According to GGA-PBEsol, monoclinic BaCd3Sn2O8 in Pm has a bulk modulus of 131 GPa.

At the r²SCAN level, orthorhombic GaB4N3P2 in Imm2 shows a calculated electronic band gap of 1.32 eV.